DFT results

gas-phase reaction HCl + Si(OH)3(Si(OH)3) → SiH(OH)3 + SiCl(OH)3, second reactant: a molecular model of an oxygen vacancy, which is an Si-Si bond; surface modeled: silica
functional: transition-state theory with Eckart tunneling on PBE0-D3(BJ)//ωB97X-D3(BJ)
remark: not checked against measurements
log10 k at 100 °C (high-pressure limit, k in cm³ molecule⁻¹ s⁻¹): -22.9
log10 k at 200 °C (high-pressure limit, k in cm³ molecule⁻¹ s⁻¹): -21.0
log10 k at 300 °C (high-pressure limit, k in cm³ molecule⁻¹ s⁻¹): -19.7
log10 k at 400 °C (high-pressure limit, k in cm³ molecule⁻¹ s⁻¹): -18.8

the gas-phase ligand exchange SiCl(CH3)3 + AlH3 → SiH(CH3)3 + AlH2Cl
functional: transition-state theory with Eckart tunneling on PW6B95-D3(BJ)//ωB97X-D3(BJ)
remark: not checked against measurements
log10 k at 100 °C (high-pressure limit, k in cm³ molecule⁻¹ s⁻¹): -14.4
log10 k at 200 °C (high-pressure limit, k in cm³ molecule⁻¹ s⁻¹): -14.3
log10 k at 300 °C (high-pressure limit, k in cm³ molecule⁻¹ s⁻¹): -14.1
log10 k at 400 °C (high-pressure limit, k in cm³ molecule⁻¹ s⁻¹): -14.1

the gas-phase oxidative addition Ru(chd)(CO)2 + HCl → RuH(chd)Cl(CO)2, chd: 1,3-cyclohexadiene
functional: transition-state theory with Eckart tunneling on PW6B95-D3(BJ)//ωB97X-D3(BJ)
remark: the same calculation in ωB97M-V missed its lab check on rates; part of the path wasn't followed, so the barrier may be higher; a lower saddle may exist; overstated, as the saddle lies below the reactants; may be far slower at low pressure
log10 k at 100 °C (high-pressure limit, k in cm³ molecule⁻¹ s⁻¹): -11.8
log10 k at 200 °C (high-pressure limit, k in cm³ molecule⁻¹ s⁻¹): -12.2
log10 k at 300 °C (high-pressure limit, k in cm³ molecule⁻¹ s⁻¹): -12.4
log10 k at 400 °C (high-pressure limit, k in cm³ molecule⁻¹ s⁻¹): -12.5

gas-phase insertion pathway from WOF4 + SiCl2 to WO(SiCl2F)F3
functional: transition-state theory with Eckart tunneling on r²SCAN-D4//ωB97X-D3(BJ)
remark: the same calculation in ωB97M-V missed its lab check on rates; overstated, as the saddle lies below the reactants; may be far slower at low pressure
log10 k at 100 °C (high-pressure limit, k in cm³ molecule⁻¹ s⁻¹): -11.6
log10 k at 200 °C (high-pressure limit, k in cm³ molecule⁻¹ s⁻¹): -12.3
log10 k at 300 °C (high-pressure limit, k in cm³ molecule⁻¹ s⁻¹): -12.7
log10 k at 400 °C (high-pressure limit, k in cm³ molecule⁻¹ s⁻¹): -13.0

gas-phase oxidative addition Rh(C2H4)(acac) + SiH2Cl2 → Rh(SiH2Cl)(C2H4)(acac)Cl, acac: acetylacetonate
functional: transition-state theory with Eckart tunneling on PBE0-D3(BJ)//ωB97X-D3(BJ)
remark: the same calculation in ωB97M-V missed its lab check on rates; in ωB97M-V at 300 °C it's limited by collisions, so only an upper bound; overstated, as the saddle lies below the reactants; may be far slower at low pressure
log10 k at 100 °C (high-pressure limit, k in cm³ molecule⁻¹ s⁻¹): -9.6
log10 k at 200 °C (high-pressure limit, k in cm³ molecule⁻¹ s⁻¹): -9.5
log10 k at 300 °C (high-pressure limit, k in cm³ molecule⁻¹ s⁻¹): -9.5
log10 k at 400 °C (high-pressure limit, k in cm³ molecule⁻¹ s⁻¹): -9.6

gas-phase oxidative addition Ru(dmbd)(CO)2 + Si2H6 → Ru(SiH3)2(dmbd)(CO)2, dmbd: 2,3-dimethylbutadiene
functional: transition-state theory with Eckart tunneling on r²SCAN-D4//ωB97X-D3(BJ)
remark: the same calculation in ωB97M-V missed its lab check on rates; overstated, as the saddle lies below the reactants; may be far slower at low pressure; another path may be far faster
log10 k at 100 °C (high-pressure limit, k in cm³ molecule⁻¹ s⁻¹): -12.1
log10 k at 200 °C (high-pressure limit, k in cm³ molecule⁻¹ s⁻¹): -12.8
log10 k at 300 °C (high-pressure limit, k in cm³ molecule⁻¹ s⁻¹): -13.2
log10 k at 400 °C (high-pressure limit, k in cm³ molecule⁻¹ s⁻¹): -13.5

gas-phase abstraction Ir(EtCp)(chd) + H → Ir(cyclo[C(CH2CH2)CHCHCHCH])(chd) + H2, chd: 1,3-cyclohexadiene
functional: transition-state theory with Eckart tunneling on r²SCAN-D4//ωB97X-D3(BJ)
remark: not checked against measurements
log10 k at 100 °C (high-pressure limit, k in cm³ molecule⁻¹ s⁻¹): -12.3
log10 k at 200 °C (high-pressure limit, k in cm³ molecule⁻¹ s⁻¹): -12.0
log10 k at 300 °C (high-pressure limit, k in cm³ molecule⁻¹ s⁻¹): -11.8
log10 k at 400 °C (high-pressure limit, k in cm³ molecule⁻¹ s⁻¹): -11.6

gas-phase conversion of WF6 to W(OOH)F5 via protonolysis by H2O2 with release of HF
functional: transition-state theory with Eckart tunneling on ωB97M-V//ωB97X-D3(BJ)
remark: this method missed its lab check on rates
log10 k at 100 °C (high-pressure limit, k in cm³ molecule⁻¹ s⁻¹): -25.1
log10 k at 200 °C (high-pressure limit, k in cm³ molecule⁻¹ s⁻¹): -22.7
log10 k at 300 °C (high-pressure limit, k in cm³ molecule⁻¹ s⁻¹): -21.1
log10 k at 400 °C (high-pressure limit, k in cm³ molecule⁻¹ s⁻¹): -20.0

homogeneous gas-phase silylation step MoBr4 + SiH4 → Mo(SiH3)Br3 + HBr
functional: transition-state theory with Eckart tunneling on PW6B95-D3(BJ)//ωB97X-D3(BJ)
remark: not checked against measurements
log10 k at 100 °C (high-pressure limit, k in cm³ molecule⁻¹ s⁻¹): -29.7
log10 k at 200 °C (high-pressure limit, k in cm³ molecule⁻¹ s⁻¹): -26.0
log10 k at 300 °C (high-pressure limit, k in cm³ molecule⁻¹ s⁻¹): -23.5
log10 k at 400 °C (high-pressure limit, k in cm³ molecule⁻¹ s⁻¹): -21.7

bimolecular gas-phase exchange WF6 + AlH(CH3)2 → WHF5 + Al(CH3)2F
functional: transition-state theory with Eckart tunneling on CCSD(T)//ωB97X-D3(BJ)
remark: not checked against measurements; overstated, as the saddle lies below the reactants; its basis overbinds saddles with such heavy atoms, so the barrier is probably too low
log10 k at 100 °C (high-pressure limit, k in cm³ molecule⁻¹ s⁻¹): -14.5
log10 k at 200 °C (high-pressure limit, k in cm³ molecule⁻¹ s⁻¹): -14.4
log10 k at 300 °C (high-pressure limit, k in cm³ molecule⁻¹ s⁻¹): -14.3
log10 k at 400 °C (high-pressure limit, k in cm³ molecule⁻¹ s⁻¹): -14.2

homogeneous gas-phase silylation step GeH4 + SiH4 → GeH3SiH3 + H2
functional: transition-state theory with Eckart tunneling on ωB97M-V//ωB97X-D3(BJ)
remark: not checked against measurements
log10 k at 100 °C (high-pressure limit, k in cm³ molecule⁻¹ s⁻¹): -51.7
log10 k at 200 °C (high-pressure limit, k in cm³ molecule⁻¹ s⁻¹): -43.5
log10 k at 300 °C (high-pressure limit, k in cm³ molecule⁻¹ s⁻¹): -37.9
log10 k at 400 °C (high-pressure limit, k in cm³ molecule⁻¹ s⁻¹): -33.8

gas-phase protolysis WH2Cp2 + HCl → WH2CpCl + CpH
functional: transition-state theory with Eckart tunneling on ωB97M-V//ωB97X-D3(BJ)
remark: this method missed its lab check on rates; a far lower saddle may exist
log10 k at 100 °C (high-pressure limit, k in cm³ molecule⁻¹ s⁻¹): -29.2
log10 k at 200 °C (high-pressure limit, k in cm³ molecule⁻¹ s⁻¹): -25.8
log10 k at 300 °C (high-pressure limit, k in cm³ molecule⁻¹ s⁻¹): -23.6
log10 k at 400 °C (high-pressure limit, k in cm³ molecule⁻¹ s⁻¹): -22.0